DFT results

compound	functional	remark	nearest-neighbour distance to Cu at the foot of the step [Å]	qB at the foot of the step [e]	absolute Hirshfeld spin magnetic moment at the base of the step [μ_B]
single Ta adatom at a close-packed step on the Cu(100) surface	r2SCAN+rVV10	the adatom is metastable, as it's lower once it enters or rearranges the surface; functionals disagree on its spin	2.47	0.79	1.16